{"formula": "substitutional P at the Sc site 4.9 Å below the Al/Sc-terminated Al3Sc(111) surface", "case": "P relaxes off the site", "xc": "BEEF-vdW on rescaled rev-vdW-DF2 geometries", "remark": "the same calculation in rev-vdW-DF2 missed its lab check on pure metals", "energy change on replacing one scandium atom with phosphorus drawn from gaseous PH3 less 3/2 H2, the removed atom going to solid scandium [eV]": 2.59}
{"formula": "substitutional P impurity at a lattice site 2.1 Å beneath the (111) surface of Cu", "xc": "BEEF-vdW on rescaled rev-vdW-DF2 geometries", "remark": "the same calculation in rev-vdW-DF2 missed its lab check on pure metals", "energy change on replacing one copper atom with phosphorus drawn from gaseous PH3 less 3/2 H2, the removed atom going to solid copper [eV]": 0.06, "segregation energy ΔE_seg referenced to a like site 4.1 Å beneath the surface (negative values favour this site) [eV]": 0.02}
{"formula": "substitutional Cu impurity at a lattice site 2.2 Å beneath the (110) surface of W", "xc": "r2SCAN+rVV10 on rescaled rev-vdW-DF2 geometries", "remark": "the same calculation in rev-vdW-DF2 missed its lab check on pure metals", "substitution energy of Cu for W relative to bulk Cu and bulk W [eV]": 1.57, "segregation energy ΔE_seg referenced to a like site 4.4 Å beneath the surface (negative values favour this site) [eV]": -0.05}
{"formula": "W substituting for one Si atom in the outermost atomic layer of Si-terminated PtSi(011)", "case": "axes b < a < c, W relaxes off the site", "xc": "r2SCAN+rVV10 on rescaled rev-vdW-DF2 geometries", "remark": "the same calculation in rev-vdW-DF2 missed its lab check on pure metals", "substitution energy of W for Si relative to bulk W and bulk Si [eV]": 3.57, "segregation energy ΔE_seg referenced to a like site 5.1 Å beneath the surface (negative values favour this site) [eV]": -0.26}
{"formula": "substitutional Cl impurity at a lattice site 3.7 Å beneath the (100) surface of Rh", "xc": "RPBE on rescaled rev-vdW-DF2 geometries", "remark": "the same calculation in rev-vdW-DF2 missed its lab check on pure metals", "Cl_Rh defect formation energy with chemical potentials fixed by gas-phase HCl minus ½ H2 for Cl and the elemental solid for Rh [eV]": 3.89}
{"formula": "N in place of one Si atom 4.6 Å below the Si-terminated NiSi2(111) surface", "case": "N relaxes off the site", "xc": "rev-vdW-DF2", "remark": "this method missed its lab check on pure metals", "energy change on replacing one silicon atom with nitrogen drawn from gaseous NH3 less 3/2 H2, the removed atom going to solid silicon [eV]": 2.84}
{"formula": "substitutional I impurity at a lattice site 2.4 Å beneath the (111) surface of Al", "case": "I relaxes off the site", "xc": "rev-vdW-DF2", "remark": "this method missed its lab check on pure metals; in this small cell a structure with slid planes lies lower", "I_Al defect formation energy with chemical potentials fixed by gas-phase HI minus ½ H2 for I and the elemental solid for Al [eV]": 1.63, "segregation energy ΔE_seg referenced to a like site 4.7 Å beneath the surface (negative values favour this site) [eV]": -0.47}
{"formula": "Cl in place of one Ru atom 0.7 Å below the Ru(10-10) surface", "case": "Cl relaxes off the site", "xc": "BEEF-vdW on rescaled rev-vdW-DF2 geometries", "remark": "the same calculation in rev-vdW-DF2 missed its lab check on pure metals", "Cl_Ru defect formation energy with chemical potentials fixed by gas-phase HCl minus ½ H2 for Cl and the elemental solid for Ru [eV]": -0.08, "segregation energy ΔE_seg referenced to a like site 4.6 Å beneath the surface (negative values favour this site) [eV]": -4.64}
{"formula": "one Pt dopant at a first-layer Nb lattice site of the Nb(110) slab", "xc": "r2SCAN+rVV10 on rescaled rev-vdW-DF2 geometries", "remark": "the same calculation in rev-vdW-DF2 missed its lab check on pure metals", "substitution energy of Pt for Nb relative to bulk Pt and bulk Nb [eV]": -1.92, "segregation energy ΔE_seg referenced to a like site 4.6 Å beneath the surface (negative values favour this site) [eV]": 0.19}
{"formula": "single Hf-for-W substitution 1.2 Å under the terminating Si plane of tetragonal WSi2(112)", "xc": "r2SCAN+rVV10 on rescaled rev-vdW-DF2 geometries", "remark": "the same calculation in rev-vdW-DF2 missed its lab check on pure metals", "substitution energy of Hf for W relative to bulk Hf and bulk W [eV]": -0.18, "segregation energy ΔE_seg referenced to a like site 5.1 Å beneath the surface (negative values favour this site) [eV]": -0.68}
{"formula": "substitutional C impurity at a lattice site 4.4 Å beneath the (111) surface of Ir", "case": "C relaxes off the site", "xc": "RPBE on rescaled rev-vdW-DF2 geometries", "remark": "the same calculation in rev-vdW-DF2 missed its lab check on pure metals", "formation energy of substitutional C at the Ir site with respect to CH4(g) − 2 H2(g) and Ir(s) [eV]": 4.61}
{"formula": "single C-for-Ni substitution (site depth 3.8 Å) in Ni-terminated δ-Ni2Si(100)", "case": "axes b < a < c, C relaxes off the site", "xc": "r2SCAN+rVV10 on rescaled rev-vdW-DF2 geometries", "remark": "the same calculation in rev-vdW-DF2 missed its lab check on pure metals; the clean slab may be magnetic", "substitution energy with C referenced to gas-phase CH4 minus 2 H2 and Ni to ferromagnetic bulk Ni [eV]": 4.19}